DFT results

Task: estimate the binary-encounter-Bethe (BEB) theory on Hartree-Fock orbitals with an ωB97M-V threshold result for gaseous Mo(CO)5(N2) (name: pentacarbonyl(dinitrogen)molybdenum) (remark: not checked against measurements; its ionization threshold is unsure; Hartree-Fock's electronic state may differ from DFT's).
Answer: peak total electron-impact ionization cross section 20.4 Å² and electron energy at the peak of the ionization cross section 91 eV

Q: What does binary-encounter-Bethe (BEB) theory on Hartree-Fock orbitals with an ωB97M-V threshold give for gaseous Ru(Me-amd)2(CO)2 (name: dicarbonylbis(N,N'-dimethylacetamidinato)ruthenium) (remark: not checked against measurements; Hartree-Fock's electronic state may differ from DFT's)?
A: The peak total electron-impact ionization cross section is 38.6 Å² and the electron energy at the peak of the ionization cross section is 80 eV.

Task: estimate the binary-encounter-Bethe (BEB) theory on Hartree-Fock orbitals with an ωB97M-V threshold result for gaseous YCl2(OiPr) (name: dichloro(isopropoxo)yttrium) (remark: not checked against measurements; Hartree-Fock's electronic state may differ from DFT's).
Answer: peak total electron-impact ionization cross section 19.3 Å² and electron energy at the peak of the ionization cross section 76 eV

Task: estimate the binary-encounter-Bethe (BEB) theory on Hartree-Fock orbitals with an ωB97M-V threshold result for gaseous AlMe2(hfac) (name: (hexafluoroacetylacetonato)dimethylaluminium) (remark: not checked against measurements).
Answer: peak total electron-impact ionization cross section 22.5 Å² and electron energy at the peak of the ionization cross section 97 eV

Task: estimate the binary-encounter-Bethe (BEB) theory on Hartree-Fock orbitals with an ωB97M-V threshold result for gaseous BMe(NEtMe) (name: (ethylmethylamido)(methyl)boron) (remark: not checked against measurements).
Answer: peak total electron-impact ionization cross section 15.2 Å² and electron energy at the peak of the ionization cross section 74 eV

Task: estimate the binary-encounter-Bethe (BEB) theory on Hartree-Fock orbitals with an ωB97M-V threshold result for gaseous ZrCl2(OH) (name: dichloro(hydroxo)zirconium) (remark: not checked against measurements; Hartree-Fock's electronic state may differ from DFT's).
Answer: peak total electron-impact ionization cross section 12.1 Å² and electron energy at the peak of the ionization cross section 74 eV

Q: What does binary-encounter-Bethe (BEB) theory on Hartree-Fock orbitals with an ωB97M-V threshold give for gaseous BMe2(NMe2) (name: (dimethylamino)dimethylborane) (remark: not checked against measurements)?
A: The peak total electron-impact ionization cross section is 15.4 Å² and the electron energy at the peak of the ionization cross section is 75 eV.

Q: What does binary-encounter-Bethe (BEB) theory on Hartree-Fock orbitals with an ωB97M-V threshold give for gaseous SiMeEt (name: ethyl(methyl)silicon) (remark: not checked against measurements)?
A: The peak total electron-impact ionization cross section is 12.4 Å² and the electron energy at the peak of the ionization cross section is 66 eV.

Task: estimate the binary-encounter-Bethe (BEB) theory on Hartree-Fock orbitals with an ωB97M-V threshold result for gaseous GaCl2(NEt2) (name: dichloro(diethylamido)gallium) (remark: not checked against measurements).
Answer: peak total electron-impact ionization cross section 20.9 Å² and electron energy at the peak of the ionization cross section 76 eV

Q: What does binary-encounter-Bethe (BEB) theory on Hartree-Fock orbitals with an ωB97M-V threshold give for gaseous CFBr (name: bromofluoromethylene) (remark: not checked against measurements)?
A: The peak total electron-impact ionization cross section is 6.32 Å² and the electron energy at the peak of the ionization cross section is 78 eV.

Q: What does binary-encounter-Bethe (BEB) theory on Hartree-Fock orbitals with an ωB97M-V threshold give for gaseous SiH(OEt)3 (name: triethoxysilane) (remark: not checked against measurements)?
A: The peak total electron-impact ionization cross section is 22.9 Å² and the electron energy at the peak of the ionization cross section is 82 eV.

Task: estimate the binary-encounter-Bethe (BEB) theory on Hartree-Fock orbitals with an ωB97M-V threshold result for gaseous Nb(NtBu)Cl (name: (tert-butylimido)chloroniobium) (remark: not checked against measurements; Hartree-Fock's electronic state may differ from DFT's).
Answer: peak total electron-impact ionization cross section 20.6 Å² and electron energy at the peak of the ionization cross section 72 eV

Q: What does binary-encounter-Bethe (BEB) theory on Hartree-Fock orbitals with an ωB97M-V threshold give for gaseous TiCl3(SMe) (name: trichloro(methanethiolato)titanium) (remark: not checked against measurements; Hartree-Fock's electronic state may differ from DFT's)?
A: The peak total electron-impact ionization cross section is 17.8 Å² and the electron energy at the peak of the ionization cross section is 72 eV.

Task: estimate the binary-encounter-Bethe (BEB) theory on Hartree-Fock orbitals with an ωB97M-V threshold result for gaseous MoF5(SH) (name: pentafluoro(sulfanyl)molybdenum) (remark: not checked against measurements; Hartree-Fock's electronic state may differ from DFT's).
Answer: peak total electron-impact ionization cross section 10.9 Å² and electron energy at the peak of the ionization cross section 108 eV

Task: estimate the binary-encounter-Bethe (BEB) theory on Hartree-Fock orbitals with an ωB97M-V threshold result for gaseous BH2(OiPr) (name: isopropoxyborane) (remark: not checked against measurements).
Answer: peak total electron-impact ionization cross section 11.5 Å² and electron energy at the peak of the ionization cross section 80 eV

Q: What does binary-encounter-Bethe (BEB) theory on Hartree-Fock orbitals with an ωB97M-V threshold give for gaseous GeMe3Cl (name: chlorotrimethylgermane) (remark: not checked against measurements)?
A: The peak total electron-impact ionization cross section is 15.3 Å² and the electron energy at the peak of the ionization cross section is 70 eV.

Task: estimate the binary-encounter-Bethe (BEB) theory on Hartree-Fock orbitals with an ωB97M-V threshold result for gaseous SiMe3(vinyl) (name: vinyltrimethylsilane) (remark: not checked against measurements).
Answer: peak total electron-impact ionization cross section 16.7 Å² and electron energy at the peak of the ionization cross section 72 eV

Q: What does binary-encounter-Bethe (BEB) theory on Hartree-Fock orbitals with an ωB97M-V threshold give for gaseous RhCl(PF3)2 (name: chlorobis(trifluorophosphine)rhodium) (remark: not checked against measurements; Hartree-Fock's electronic state may differ from DFT's)?
A: The peak total electron-impact ionization cross section is 17.4 Å² and the electron energy at the peak of the ionization cross section is 99 eV.

Task: estimate the binary-encounter-Bethe (BEB) theory on Hartree-Fock orbitals with an ωB97M-V threshold result for gaseous Mo(Me-amd)2 (name: bis(N,N'-dimethylacetamidinato)molybdenum) (remark: not checked against measurements; Hartree-Fock's electronic state may differ from DFT's).
Answer: peak total electron-impact ionization cross section 34.3 Å² and electron energy at the peak of the ionization cross section 76 eV

Task: estimate the binary-encounter-Bethe (BEB) theory on Hartree-Fock orbitals with an ωB97M-V threshold result for gaseous In(OAc) (name: (acetato)indium) (remark: not checked against measurements).
Answer: peak total electron-impact ionization cross section 10.8 Å² and electron energy at the peak of the ionization cross section 86 eV

Task: estimate the binary-encounter-Bethe (BEB) theory on Hartree-Fock orbitals with an ωB97M-V threshold result for gaseous Hf(OEt)4 (name: tetraethoxohafnium) (remark: not checked against measurements; Hartree-Fock's electronic state may differ from DFT's).
Answer: peak total electron-impact ionization cross section 31.1 Å² and electron energy at the peak of the ionization cross section 82 eV

Q: What does binary-encounter-Bethe (BEB) theory on Hartree-Fock orbitals with an ωB97M-V threshold give for gaseous Y(EtCp)2 (name: bis(ethylcyclopentadienyl)yttrium) (remark: not checked against measurements; Hartree-Fock's electronic state may differ from DFT's)?
A: The peak total electron-impact ionization cross section is 36.7 Å² and the electron energy at the peak of the ionization cross section is 70 eV.

Task: estimate the binary-encounter-Bethe (BEB) theory on Hartree-Fock orbitals with an ωB97M-V threshold result for gaseous InHI2 (name: hydridodiiodoindium) (remark: not checked against measurements).
Answer: peak total electron-impact ionization cross section 14.5 Å² and electron energy at the peak of the ionization cross section 58 eV

Q: What does binary-encounter-Bethe (BEB) theory on Hartree-Fock orbitals with an ωB97M-V threshold give for gaseous CF2ClCF2Cl (name: 1,2-dichlorotetrafluoroethane)?
A: The peak total electron-impact ionization cross section is 11.6 Å².